* clean 4H-SiC (11-20), C atom (in CH3O; bonded to 3 H and O) of reacted MeOH (split into CH3O (on Si) and H (on C)), surface coverage 0.93 nm⁻²: r²SCAN ΔSCF on r²SCAN+rVV10 geometries (remark: other products may be lower) core-level C 1s binding energy (from the vacuum level of the adsorbate-free surface, calibrated to one measured line) 291.08 eV, core-level C 1s binding-energy shift (relative to the substrate's own line) 3.27 eV, initial-state part of the C 1s shift (relative to the substrate's own line) 1.35 eV, final-state (screening) part of the C 1s shift (relative to the substrate's own line) 1.92 eV
* Si(100)-(2×1), with one H on each dimer atom, reaction Si-H* + SiMe3(NHSiMe3) → Si-NHSiMe3* + SiHMe3 (ligand's swap with surface hydrogen), 1.18 nm² cell: r²SCAN+rVV10 change in the cell's outward dipole (at the transition state, from the surface before the step) 0.41 e Å, Hirshfeld charge of the reacting H atom (at the transition state) -0.11 e, Hirshfeld charge of the reacting N atom (at the transition state) -0.23 e, change in the cell's outward dipole (after the step, with any gaseous product gone, from the surface before the step) 0.25 e Å
* bare monoclinic ZrO2(-111), surface Zr atom (bonded to 6 O, and to F of the adsorbate; 0.9 Å below the adsorbate-free surface's top heavy atom; one of 2 alike) beside intact adsorbed octafluorocyclobutane, coverage 0.75 per nm²: r²SCAN ΔSCF on r²SCAN+rVV10 geometries (remark: its lab check passed, but had no case like this; less sure for a transition metal in a compound) core-level Zr 3d5/2 binding-energy shift (relative to the substrate's own line) -0.04 eV, initial-state part of the Zr 3d5/2 shift (relative to the substrate's own line) -0.17 eV, final-state (screening) part of the Zr 3d5/2 shift (relative to the substrate's own line) 0.13 eV
* SiO2(101) (α-cristobalite, single SiOH: 4.9 nm⁻²), Hf atom (in C8H21HfN2S; bonded to 2 N and S, and to 2 O of the surface) of the adsorbed product of the step O-Hf(NEt2)3* + H2S → O-Hf(NEt2)2(SH)* + HNEt2 (earlier: Hf(NEt2)4 binds at O-H and loses NEt2 as HNEt2), surface coverage 0.61 nm⁻²: r²SCAN ΔSCF on r²SCAN+rVV10 geometries (remark: not checked against measurements; the product may have lower forms; less sure for a transition metal in a compound) core-level Hf 4f7/2 binding-energy shift (relative to Hf bonded to 4 N in gaseous Hf(NEt2)4) 0.93 eV, initial-state part of the Hf 4f7/2 shift (relative to Hf bonded to 4 N in gaseous Hf(NEt2)4) 1.33 eV, final-state (screening) part of the Hf 4f7/2 shift (relative to Hf bonded to 4 N in gaseous Hf(NEt2)4) -0.40 eV